{"formula": "Li5PS", "sg": "P4/mmm", "xc": "r²SCAN", "shear modulus [GPa]": 40, "Young's modulus [GPa]": 91}
{"formula": "ilmenite-type ZnMnO3", "xc": "r²SCAN+U", "volume [Å³ per atom]": 9.8}
{"formula": "DyCu4Al8", "sg": "I4/mmm, No. 139", "xc": "r²SCAN", "heat of formation [eV per atom]": -0.34}
{"formula": "delafossite YCuO2", "sg": "R-3m, No. 166", "xc": "r²SCAN", "net magnetic moment μ [μ_B/atom]": 0.00}